First-principles data

HSE06 run on C12H14N4O5 (P-1) finished: calculated E_g = 2.82 eV
HSE06 run on Na₂Cr₂TiSe₆ (C2/m) finished: calculated E_g = 1.15 eV
HSE06 run on Ba₂PbUO₆ (Fm3̄m) finished: calculated E_g = 2.58 eV
HSE06 run on Cu₂GaAlSe₄ (I4̄) finished: calculated E_g = 1.78 eV [measured: CuAl0.5Ga0.5Se2 (alloy): band gap 2.21 eV (single crystal, 10 K, from A exciton series, wavelength-modulated reflectivity)]
r2SCAN run on Ba₂Mg₆AgAl (R3̄m) finished: calculated E_g = 0.00 eV
HSE06 run on Y4US7 (Cm) finished: calculated E_g = 0.00 eV
HSE06 run on RbPaCl5 (C2/c) finished: calculated E_g = 3.29 eV
r2SCAN run on La₂Co₅B₄ (Fmmm) finished: calculated E_g = 0.00 eV
HSE06 run on BiFeSc₂O₆ (R3) finished: calculated E_g = 2.95 eV
r2SCAN run on Mg₄Zn₃Sn (P4/mmm) finished: calculated E_g = 0.00 eV
r2SCAN run on NaAg₂AlF₆ (R3̄) finished: calculated E_g = 2.91 eV
HSE06 run on potassium oxopentachloromolybdate(V) (K₂MoOCl₅) (Pnma) finished: calculated E_g = 3.08 eV